Computed values

Na2CaPbO4 in P2/c by GGA-PBE => net magnetic moment 0.00 μB/atom
rhombohedral titanium hydride (TiH) in R-3m by r²SCAN (remark: the magnetic order is undecided) => net magnetic moment 0.14 μB/atom
orthorhombic rubidium cobalt chloride (Rb3CoCl5) in P2221 by r²SCAN+U+rVV10 => net magnetic moment 0.00 μB/atom
orthorhombic palladium oxide (PdO2) in Pnnm by GGA-PBE => net magnetic moment 0.00 μB/atom
tetragonal manganese niobium oxide (MnNbO4) in I41md by GGA-PBE => net magnetic moment 0.00 μB/atom
tetragonal rubidium lithium lutetium antimonide (Rb2LiLuSb2) in P-4m2 by r²SCAN => net magnetic moment 0.00 μB/atom
KNaHg2Cl6 in Pmc21 by r²SCAN+rVV10 => net magnetic moment 0.00 μB/atom
hexagonal cesium copper indium chloride (Cs2CuInCl6) in P63mc by r²SCAN+rVV10 => net magnetic moment 0.00 μB/atom
monoclinic Mg2SbN3 in Cm by r²SCAN => net magnetic moment 0.00 μB/atom
orthorhombic tungsten nickel silicide (WNiSi) in Pnma by r²SCAN => net magnetic moment 0.00 μB/atom
Tl3AgTe2 in P21/m by r²SCAN+rVV10 => net magnetic moment 0.00 μB/atom
tetragonal Ti-Tc-Ga compound Ti2TcGa in P4/mmm by r²SCAN => net magnetic moment 0.00 μB/atom
MgRh2H6 in I4/mmm by r²SCAN => net magnetic moment 0.00 μB/atom
rhombohedral barium yttrium bismuth oxide (Ba2YBiO6) in R-3 by r²SCANh => net magnetic moment 0.00 μB/atom
RbMnBi in P4/nmm by r²SCAN+rVV10 => net magnetic moment 0.00 μB/atom
rhombohedral U-Ag-Al compound U2Ag9Al8 in R-3m by GGA-PBE => net magnetic moment 0.00 μB/atom
orthorhombic potassium silver tantalum sulfide (K2AgTaS4) in Fddd by GGA-PBE => net magnetic moment 0.00 μB/atom
triclinic LiBrF4 in P-1 by r²SCAN => net magnetic moment 0.00 μB/atom
monoclinic thallium molybdenum fluoride (TlMoF4) in C2 by r²SCAN => net magnetic moment 0.00 μB/atom
monoclinic CrB2O4 in P21/c by r²SCAN+U (remark: the magnetic order is undecided) => net magnetic moment 0.57 μB/atom
KNaMg2F6 in Fm-3m by GGA-PBE => net magnetic moment 0.00 μB/atom
tetragonal cesium silver palladium chloride (Cs2AgPdCl5) in P4/mmm by r²SCAN => net magnetic moment 0.00 μB/atom
monoclinic potassium copper bromide (KCuBr4) in P21/c by r²SCAN+rVV10 => net magnetic moment 0.00 μB/atom
tetragonal VMo4SiB2 in I4/mcm by r²SCAN => net magnetic moment 0.00 μB/atom
CrH(NH2)2 in Cmcm by r²SCAN+rVV10 => net magnetic moment 0.00 μB/atom
Li2LuScO4 in I-4m2 by r²SCAN => net magnetic moment 0.00 μB/atom
monoclinic AgSiAsS4 in P21 by r²SCAN => net magnetic moment 0.00 μB/atom
hexagonal rubidium magnesium antimonide (RbMgSb) in P-6m2 by r²SCAN+rVV10 => net magnetic moment 0.00 μB/atom
PbSe in R3 by r²SCAN+rVV10 => net magnetic moment 0.00 μB/atom
monoclinic barium iron copper arsenide (BaFeCuAs2) in P21/c by r²SCAN => net magnetic moment 0.00 μB/atom
monoclinic Ag2CO3 by PBE+D3 => net magnetic moment 0.00 μB/atom
rhombohedral sodium lutetium bismuth sulfide (Na2LuBiS4) in R-3m by r²SCAN+rVV10 => net magnetic moment 0.00 μB/atom